First-principles data

Cs4Pb4I9Br3 (Pm)
functional: HSE06 hybrid DFT
excess enthalpy over a mechanical mixture of Pnma CsPbBr3 and Pnma CsPbI3: 7.284 meV atom⁻¹